Calculated properties

ZnEt2 adsorbed on α-cristobalite SiO2(101) with 2.4 OSiMe3 and 2.4 OH per nm², undissociated, 0.61 molecules/nm²; RPA@PBEsol//r2SCAN+rVV10 (remark: not checked against measurements; distant slab atoms move, so it may depend on the cell's size; one of several forms of this termination); adsorption energy (negative if bound): -0.53 eV
amorphous Al$_{2}$O$_{3}$ surface with an OH density of 7.2 nm⁻², reaction [C6H6N]* + W(CO)6 → [C6H6N]W(CO)5* + CO at a full inhibitor layer of aniline (bound by aniline + OH* → C6H6N* + H2O; 4.5 per nm²), 10 Pa gas pressure, 1.11 nm² cell; transition-state theory on r2SCAN+rVV10 (remark: not checked against measurements; a structure isn't fully relaxed; from a constrained structure, not a true saddle; one patch of a glass that a learned potential made; the final products' energy is unknown; the slab has a lower form; with estimated vibrations); log10 of the net rate per site in s⁻¹, ignoring competing reactions (150 °C): -54.8; log10 of the net rate per site in s⁻¹, ignoring competing reactions (250 °C): -44.5; log10 of the net rate per site in s⁻¹, ignoring competing reactions (350 °C): -37.4